DFT results

According to PBEsol on HSE06 geometries, a C-for-O substitution in zinc oxide (charge +1, spin 3/2, about C3v symmetry, nucleus: Zn with 4 O at 1.96 to 1.99 Å, 3.81 Å from the atom with the most spin, mean of 6 alike) (remark: this charge is never the stable one; the sign means little, as η is near 1) has a CQ(⁶⁷Zn) of 3.75 MHz.